Computed values

Crystal & Space group & Theory & Remark & Pugh's ratio B/G & Longitudinal sound velocity [km/s] & S-wave velocity V$_S$ [km/s] & Mean sound speed [km/s] & Debye characteristic temperature [K] & Minimum lattice thermal conductivity [W m⁻¹ K⁻¹] \\
\hline
Sc$_2$(SeO$_4$)$_3$ & P2$_1$/c & r2SCAN & - & 1.24 & 4.64 & 2.89 & 3.18 & 384 & 0.95 \\
Cu$_2$ZrTeS$_2$ & C2/m & r2SCAN & - & 2.17 & 3.73 & 1.99 & 2.23 & 234 & 0.54 \\
C$_{18}$H$_{38}$Cl$_4$CrO$_4$Zn$_2$ & P$\bar{1}$ & r2SCAN+rVV10 & - & 1.78 & 3.55 & 2.02 & 2.24 & 318 & 0.96 \\
intermetallic SrAg$_2$Ga$_2$ & P4/nmm & r2SCAN & metallic, and in good metals electrons carry most of the heat & 3.04 & 3.63 & 1.74 & 1.95 & 208 & 0.51 \\